First-principles data

Calculations on SnGe₂SiO₈ (P2/m) with DFT-r2SCAN (remark: doubtful: the cell and its end members may not have kept one structure) yield an energy relative to the composition-weighted average of Ge₃SiO₈ and Sn₃SiO₈ in their P2/m forms of 34.30 meV per atom.